Computed values

We ran GGA-PBEsol on Zr2PtSi2 [P4/mbm] and found that its volume is 16.5 Å³ per atom. We ran DFT-LDA on AuCu4 [I4/m] and found that its volume is 12.1 Å³ per atom. We ran HSE on Si7C [Pmm2] (+1.2% uniaxial strain along [010]) (remark: doubtful: the run may have ended in a false, metastable or unconverged electronic or spin state) and found that its volume is 17.2 Å³ per atom. We ran N12 on Mo3Rh5 [Amm2] and found that its volume is 14.2 Å³ per atom.